DFT results

formula & system & functional & remark & Ni 2p3/2 relative binding energy (substrate line set to zero) [eV] & initial-state term of ΔE$_B$(Ni 2p3/2) relative to the substrate line [eV] & Ni 2p3/2 core-level shift from the substrate line (final-state part only) [eV] \\
\hline
clean NiSi(010) (Pnma setting, b the shortest axis) & surface Ni atom (bonded to 4 Si, and to O of the adsorbate; 0.1 Å above the adsorbate-free surface's top heavy atom) beside intact adsorbed RuO4, surface coverage 0.89 nm⁻² & r²SCAN ΔSCF on r²SCAN+rVV10 geometries & its lab check passed, but had no case like this; the thin slab distorts; the surface is metastable, as it has a lower form; partly dissociated, with a bond stretched by over 18%; at best metastable, as a reacted form is lower & -0.34 & -0.30 & -0.04 \\